{"formula": "monoclinic Hg2CdSe3", "sg": "#9", "xc": "HISS", "computed band-gap energy [eV]": 0.69}
{"formula": "hexagonal Sn2Mg", "sg": "#189", "case": "point defect Au_Mg, substitution level 1/12", "xc": "AM05", "electronic density of states near the Fermi level (within about 0.4 eV) [states/eV per atom]": 0.464}
{"formula": "Mg6S5Se", "sg": "C2/m", "case": "As substituting for Se, 1 in 6", "xc": "WC", "remark": "doubtful: it includes the strain energy of another functional's geometry", "substitutional energy [eV]": 2.95}
{"formula": "orthorhombic GaZn5Ca6", "sg": "#65", "case": "(010) surface, d_slab = 22.9 Å", "xc": "vdW-DF", "electronic density of states near the Fermi level (within about 0.2 eV) [states/eV per atom]": 0.662}
{"formula": "tetragonal Sn2InMg9", "sg": "#123", "case": "point defect Tl_In, substitution level 1/4", "xc": "DFT-LDA", "electronic density of states near the Fermi level (within about 0.4 eV) [states/eV per atom]": 0.361}
{"formula": "monoclinic SnCd4Ge3As8", "sg": "#5", "xc": "vdW-DF-cx", "remark": "doubtful: it includes the strain energy of another functional's geometry", "formation energy per atom [eV/atom]": -0.03}
{"formula": "MnCN2", "sg": "R-3m", "case": "P substituting for N, 1 in 16", "xc": "DFT (PBEsol)", "net spin magnetic moment per cell [Bohr magnetons]": 0.000, "largest local magnetic moment (spin contribution) [Bohr magnetons]": 4.135}
{"formula": "tetragonal ZnCo2Zr3", "sg": "#123", "case": "point defect V_Zn^0, 24 atoms per supercell", "xc": "r2SCAN meta-GGA", "mean outward NN displacement Δr around the defect [Å]": -0.059, "largest displacement of a host atom [Å]": 0.114}
{"formula": "Co3Cu3S8", "sg": "R-3m", "case": "neutral Co vacancy, 28-atom cell", "xc": "r2SCAN meta-GGA", "mean outward NN displacement Δr around the defect [Å]": -0.077, "largest displacement of a host atom [Å]": 0.595}
{"formula": "trigonal Bi2Sb4SeTe8", "sg": "#156", "case": "point defect Bi_Sb^0 (site 2 of 4), 45 atoms per supercell, pure elements as reference", "xc": "r2SCAN+D3(BJ)", "formation energy [eV]": -0.45}
{"formula": "Ga5Al3P3As5", "sg": "P3m1", "case": "neutral Al-on-P antisite (site 2 of 3), 48-atom cell", "xc": "HSE06 hybrid DFT", "remark": "doubtful: the moment doesn't fit the electron count, so bands are partly filled on this k-mesh", "computed largest spacing between adjacent energy levels near the Fermi level [eV]": 0.600, "computed gap between the highest occupied and lowest unoccupied levels [eV]": 0.000, "net spin magnetic moment per cell [Bohr magnetons]": 1, "largest local magnetic moment (spin contribution) [Bohr magnetons]": 0.101}
{"formula": "monoclinic H2MnPCO6", "sg": "#12", "xc": "PBEsol+U", "largest local magnetic moment (spin contribution) [Bohr magnetons]": 4.702}
{"formula": "LaIrRhAs2", "sg": "P4/nmm", "case": "(100) surface, 6.5 Å film", "xc": "r2SCAN meta-GGA", "computed band-gap energy [eV]": 0.00}
{"formula": "Zr3PtPd2Al3", "sg": "P-62m", "xc": "DFT (PBEsol)", "C33 [GPa]": 171.0, "C44 [GPa]": 75.36, "VRH Poisson's ratio": 0.378, "polycrystalline longitudinal sound velocity [km s⁻¹]": 5.048, "transverse sound velocity vt of the polycrystalline aggregate [km s⁻¹]": 2.239, "ΘD (elastic) [K]": 290.2}
{"formula": "hexagonal AgCa2", "sg": "#189", "case": "(10-10) surface, d_slab = 14.1 Å", "xc": "DFT (PBEsol)", "surface formation energy [J/m²]": 0.59}
{"formula": "triclinic NbTaP4", "sg": "#1", "xc": "HSE06 hybrid DFT", "computed band-gap energy [eV]": 0.00}
{"formula": "orthorhombic Zn2CuPd6", "sg": "#69", "xc": "PET-OMAD-S (machine-learned potential)", "lowest optical phonon frequency at Γ (imaginary shown as negative) [1/cm]": 97.61}
{"formula": "tetragonal Al3CuFe2", "sg": "#123", "xc": "DFT (PBEsol)", "B0 [GPa]": 170}
{"formula": "cubic PdSe2", "sg": "#205", "case": "point defect Hf_Pd, substitution level 1/8", "xc": "r2SCAN+SOC", "electronic density of states near the Fermi level (within about 0.4 eV) [states/eV per atom]": 0.603}
{"formula": "hexagonal Fe6YSi6", "sg": "#191", "case": "point defect Ge_Si (site 2 of 3), substitution level 1/18", "xc": "BEEF-vdW", "electronic density of states near the Fermi level (within about 0.4 eV) [states/eV per atom]": 0.850, "spin polarisation near the Fermi level [%]": -35.90, "net spin magnetic moment per cell [Bohr magnetons]": 23.94, "largest local magnetic moment (spin contribution) [Bohr magnetons]": 1.493}
{"formula": "tetragonal Ir4Sc2Mg2B", "sg": "#139", "case": "point defect Sn_Mg, substitution level 1/8", "xc": "r2SCAN+D3(BJ)", "electronic density of states near the Fermi level (within about 0.4 eV) [states/eV per atom]": 0.271}
{"formula": "monoclinic Zr2Se3Te", "sg": "#12", "case": "two-dimensional crystal, 1-layer slab", "xc": "r2SCAN+D3(BJ)", "cleaving energy [J/m²]": 0.34}
{"formula": "monoclinic Ti3NbO8", "sg": "#12", "xc": "r2SCAN+D3(BJ)-ATM", "electronic density of states near the Fermi level (within about 0.4 eV) [states/eV per atom]": 0.485}
{"formula": "trigonal Al2SrH2", "sg": "#164", "case": "(11-20) surface, d_slab = 6.8 Å", "xc": "HSE06 hybrid DFT", "electron work function [eV]": 3.52}
{"formula": "triclinic Ta4Zr3C7", "sg": "#2", "case": "point defect V_Zr^0 (site 2 of 2), 42 atoms per supercell", "xc": "HSEsol", "electronic density of states near the Fermi level (within about 0.4 eV) [states/eV per atom]": 0.218}
{"formula": "orthorhombic Cu2AgAsSe2S2", "sg": "#42", "xc": "DFT (PBEsol)", "ΔH_mix relative to AgCu2AsS4 (I-42m) and AgCu2AsSe4 (I-42m) [meV atom⁻¹]": 5.482}
{"formula": "tetragonal CrRb2F5", "sg": "#123", "case": "point defect O_F (2-fold site), substitution level 1/20", "xc": "DFT (PBEsol)", "net spin magnetic moment per cell [Bohr magnetons]": 1, "largest local magnetic moment (spin contribution) [Bohr magnetons]": 2.458}
{"formula": "trigonal Zr3SSe4Te", "sg": "#156", "xc": "rVV10", "electronic density of states near the Fermi level (within about 0.4 eV) [states/eV per atom]": 0.198}
{"formula": "monoclinic Ru3W3NbTa5", "sg": "#6", "case": "point defect V_W^0 (site 3 of 3), 24 atoms per supercell", "xc": "r2SCAN meta-GGA", "remark": "doubtful: the average over energy may be far from the value at the Fermi level itself, and can even change the other way", "electronic density of states near the Fermi level (within about 0.4 eV) [states/eV per atom]": 0.431}
{"formula": "monoclinic ZnFr2Te2", "sg": "#15", "case": "point defect V_Zn^0, 30 atoms per supercell, pure elements as reference", "xc": "HSE06 hybrid DFT", "formation energy [eV]": 2.98}
{"formula": "rhombohedral BiBaO3", "sg": "#146", "xc": "r2SCAN meta-GGA", "unit cell dimension a [Å]": 6.119, "lattice parameter c [Å]": 16.81}
{"formula": "tetragonal Au4NiMg2", "sg": "#139", "case": "point defect V_Ni^0, 28 atoms per supercell", "xc": "HSE06 hybrid DFT", "electronic density of states near the Fermi level (within about 0.4 eV) [states/eV per atom]": 0.272}